{"compound": "monoclinic tantalum ditelluride", "space_group": "C2/m, No. 12", "system": "-1.5% axial strain in the [100] direction", "method": "PBE", "density of states within about 0.2 eV of the Fermi level [states/eV per atom]": 0.351}
{"compound": "calcium palladium germanide CaPd2Ge2", "space_group": "I4/mmm, No. 139", "system": "(001) biaxial strain, ε = +3%", "method": "r²SCAN", "density of states within about 0.2 eV of the Fermi level [states/eV per atom]": 0.501, "energy relative to the unstrained cell [meV/atom]": 8.040, "mean in-plane stress, positive in tension [GPa]": 2.459}
{"compound": "Ru2FeSi", "space_group": "Fm-3m", "method": "PBEsol", "density of states within about 0.2 eV of the Fermi level [states/eV per atom]": 0.717, "mean Fermi velocity [10⁵ m/s]": 3.174, "spin polarisation near the Fermi level [%]": 40.40, "largest spin moment on one atom [μB]": 2.806, "expt.": "ordered moment = 3.7 μB (Heusler, L21/B2, for Fe, 4.2 K)"}
{"compound": "TaNbO4", "space_group": "Cmmm", "method": "PBEsol", "density of states within about 0.2 eV of the Fermi level [states/eV per atom]": 0.461}